Computed values

Bi2ZnO4 in Ccce; r2SCAN+D4; net spin moment 0.0 Bohr magnetons per atom
KSrRh3PtBi4 in P4/nmm; r2SCAN+rVV10; net spin moment 0.0 Bohr magnetons per atom
ZrIrAs in P63mc; r2SCAN meta-GGA; net spin moment 0.0 Bohr magnetons per atom
Fe5Rh2Pd3 in C2/m; r2SCAN meta-GGA; net spin moment 1.9 Bohr magnetons per atom
gadolinium titanium niobate (GdTiNbO6) in Pna2_1; r2SCAN meta-GGA (remark: the magnetic order is undecided); net spin moment 0.0 Bohr magnetons per atom
ZrMo2N4 in Pnnm; r2SCAN meta-GGA; net spin moment 0.0 Bohr magnetons per atom
Cs3Ti8O16 in C2/m; r2SCAN meta-GGA (remark: the magnetic order is undecided); net spin moment 0.1 Bohr magnetons per atom
RhPdAuIn2 in Cmmm; r2SCAN+rVV10; net spin moment 0.0 Bohr magnetons per atom
ordered Sn0.5Ge0.5O2 in P2/c; r2SCAN meta-GGA; net spin moment 0.0 Bohr magnetons per atom
vanadium arsenide (VAs) in I4_1md; r2SCAN+rVV10 (remark: the magnetic order is undecided); net spin moment 0.0 Bohr magnetons per atom
ordered Ba0.2Sr0.8O in R3m; r2SCAN meta-GGA; net spin moment 0.0 Bohr magnetons per atom
CuAl2-type Ta2Ni; r2SCAN meta-GGA; net spin moment 0.0 Bohr magnetons per atom